DFT results

Formula & Space group & Case & Method & m$_e$* [m_e] \\
\hline
orthorhombic Cd$_3$SeTe$_2$ & Imm2 & +1.2% [010]/[100] shear strain & LDA & 0.05 \\